Simulation summary

Q: What does anisotropic Eliashberg theory in r2SCAN give for ZrTi3N4 [No. 65]?
A: The anisotropic Migdal–Eliashberg critical temperature T_c (r²SCAN, SOC-corrected where applicable) is 13.3 K.

Q: What does anisotropic Eliashberg theory in r2SCAN give for BaN [No. 12]?
A: The anisotropic Migdal–Eliashberg critical temperature T_c (r²SCAN, SOC-corrected where applicable) is 1.3 K.

Q: What does anisotropic Eliashberg theory in r2SCAN give for MoZn3 [No. 221]?
A: The anisotropic Migdal–Eliashberg critical temperature T_c (r²SCAN, SOC-corrected where applicable) is 0.0 K.

Q: What does anisotropic Eliashberg theory in r2SCAN give for Y2NiAlGe5 [No. 38]?
A: The anisotropic Migdal–Eliashberg critical temperature T_c (r²SCAN, SOC-corrected where applicable) is 3.2 K.

Task: estimate the anisotropic Eliashberg theory in r2SCAN result for CaNi4In6 [No. 121].
Answer: anisotropic Migdal–Eliashberg critical temperature T_c (r²SCAN, SOC-corrected where applicable) 0.0 K

Q: What does anisotropic Eliashberg theory in r2SCAN give for NbCuSi [No. 62] (spin-orbit: if heavy)?
A: The anisotropic Migdal–Eliashberg critical temperature T_c (r²SCAN, SOC-corrected where applicable) is 0.0 K.

Task: estimate the anisotropic Eliashberg theory in r2SCAN result for antiperovskite Sc3InN.
Answer: anisotropic Migdal–Eliashberg critical temperature T_c (r²SCAN, SOC-corrected where applicable) 0.0 K

Q: What does anisotropic Eliashberg theory in r2SCAN give for ScZr5N4 [No. 12]?
A: The anisotropic Migdal–Eliashberg critical temperature T_c (r²SCAN, SOC-corrected where applicable) is 2.0 K.

Task: estimate the anisotropic Eliashberg theory in r2SCAN result for HoPd5As [No. 123].
Answer: anisotropic Migdal–Eliashberg critical temperature T_c (r²SCAN, SOC-corrected where applicable) 0.0 K

Q: What does anisotropic Eliashberg theory in r2SCAN give for Ca2Al3 [No. 43]?
A: The anisotropic Migdal–Eliashberg critical temperature T_c (r²SCAN, SOC-corrected where applicable) is 0.4 K.

Task: estimate the anisotropic Eliashberg theory in r2SCAN result for Y5ZnS4 [No. 87].
Answer: anisotropic Migdal–Eliashberg critical temperature T_c (r²SCAN, SOC-corrected where applicable) 0.0 K

Task: estimate the anisotropic Eliashberg theory in r2SCAN result for Sc3Se4 [No. 65].
Answer: anisotropic Migdal–Eliashberg critical temperature T_c (r²SCAN, SOC-corrected where applicable) 0.2 K

Q: What does anisotropic Eliashberg theory in r2SCAN give for Sc5S6 [C2/m]?
A: The anisotropic Migdal–Eliashberg critical temperature T_c (r²SCAN, SOC-corrected where applicable) is 0.3 K.

Q: What does anisotropic Eliashberg theory in r2SCAN give for Mo3B4 [No. 71]?
A: The anisotropic Migdal–Eliashberg critical temperature T_c (r²SCAN, SOC-corrected where applicable) is 13.0 K.

Q: What does anisotropic Eliashberg theory in r2SCAN give for Y2AlGe3 [Pnma]?
A: The anisotropic Migdal–Eliashberg critical temperature T_c (r²SCAN, SOC-corrected where applicable) is 4.3 K.

Q: What does anisotropic Eliashberg theory in r2SCAN give for MgRhIn4 [No. 140]?
A: The anisotropic Migdal–Eliashberg critical temperature T_c (r²SCAN, SOC-corrected where applicable) is 1.9 K.